compound, symmetry, system, functional, result
SnRh₂La₂, P4/mbm, (0 0 1) slab, r²SCAN, work function 2.19 eV
LuNiO3, P21/c, -, r2SCAN+U, formation energy -2.48 eV/atom
ZnCa₃O₄, P4/mmm, -, r2SCAN+rVV10, shear modulus 82 GPa; Young's modulus 202 GPa
MnI2·2H2O, C2/m, -, "r2SCAN with the gap of HSE06, with independent particles", film's extinction coefficient k at 365 nm 0.00; film's refractive index n at 365 nm 2.00
NdYBr3, C2/m, -, r2SCAN+rVV10, lattice thermal conductivity along a at 300 K by the Boltzmann equation in r2SCAN 1.29 W/(m K); lattice thermal conductivity along b at 300 K by the Boltzmann equation in r2SCAN 4.08 W/(m K); lattice thermal conductivity along c at 300 K by the Boltzmann equation in r2SCAN 1.55 W/(m K); free path beyond which half of the heat is carried at 300 K by the Boltzmann equation in r2SCAN 21.0 nm; mean lattice thermal conductivity with one isotope of each element at 300 K by the Boltzmann equation in r2SCAN 2.54 W/(m K); share of the heat-carrying phonons' scattering that is by four-phonon collisions at 300 K by the Boltzmann equation in r2SCAN 8.0 %
ZrGd₂O₅, Pnma, (2 1 0) slab, r²SCAN, surface energy 0.91 J/m2
CuPt-ordered AlGaAs₂, -, -, r2SCAN+rVV10, "lowest optical vibration at Γ 69 cm⁻¹; highest vibration at Γ, with the longitudinal shift 389 cm⁻¹; largest principal static permittivity 11.7"
GeO, P2₁2₁2₁, -, r²SCAN, calculated band gap 1.20 eV